Calculated properties

Crystal	Case	Method	Smallest zirconium–nitrogen internuclear separation (central atom to ligand) [Å]	Center-to-ligand d_max(Zr–N) [Å]	Zr-S internuclear distance [Å]	Smallest N–Zr–N bond angle [°]	Largest nitrogen–zirconium–nitrogen bond angle [°]	N-Zr-S bond angle (min.) [°]
gaseous Zr(NMe2)3(SMe)⁻	doublet, anion of: tris(dimethylamido)(methanethiolato)zirconium	ωB97X-D3(BJ)	2.112	2.119	2.505	104	113	101